Computed values

compound & system & method & remark & transition-state energy relative to the separated reactants [eV] & reaction barrier from the adsorbed state [eV] & E$_{TS}$(inhibited) − E$_{TS}$(uninhibited), each at its best site [eV] \\
\hline
a-SiO$_{2}$ (4.1 OH/nm²) & reaction Ru(tmm)(CO)3 → Ru(tmm)(CO)2* + CO (Ru(tmm)(CO)3 = tricarbonyl(trimethylenemethane)ruthenium) at a full inhibitor layer of 1,3-dimethylimidazol-2-ylidene (bound by IMe + H* → C5H9N2*; 0.7 per nm²), supercell area of 1.45 nm² & HSE06-D3(BJ)//r2SCAN+rVV10 & not checked against measurements; from a constrained structure, not a true saddle; one patch of a glass that a learned potential made; the slab has a lower form & 1.02 & 1.75 & 0.07 \\